First-principles data

We ran PBEsol on BaC2 (barium carbide) [C2/c] and found that its mean bond length between the Ba site and its 10 nearest neighbours is 3.146 Å.
When Sn3SeTe2 [P-3m1] (+1% [0001] uniaxial strain, lateral dimensions fixed) is calculated with r²SCAN, the strain energy is 0.659 meV per atom and the tension-positive uniaxial stress is 0.707 GPa.
We ran rev-vdW-DF2 on PdCd intermetallic [Pm-3m] (at the lattice parameters of PdIn) and found that its density of states within about 0.2 eV of the Fermi energy is 0.420 states/eV per atom.
When COTe [R3m] is calculated with SCAN0, the calculated E_gap is 4.84 eV.